Computed values

[r²SCAN] Zr3Ge3Si6N16 (P1): volume = 12 Å³/atom